Q: What does HSE06 give for F at an interstitial site complexed with C on a lattice site in diamond cubic silicon [Fd-3m] (charge 0, spin 1/2, about Cs symmetry, nucleus: Si with 4 Si at 2.35 to 2.41 Å, 4.17 Å from the atom with the most spin, mean of 2 alike) (remark: this charge is never the stable one; probably depends on the cell's size; the isotropic part lacks core polarization)?
A: The ²⁹Si HFC Axx (principal value of smallest magnitude) is -26.6 MHz, the ²⁹Si A-tensor principal component of second-largest magnitude is -27.0 MHz and the largest-magnitude principal value of the ²⁹Si hyperfine tensor is -27.8 MHz.